Computed values

Calculations on a (110) slab of GeO16Sn7 in Immm (outermost layer 4 O, subsurface 4 Sn, from the bulk band edges) with r2SCAN meta-GGA yield an ionisation energy of 8.4 eV.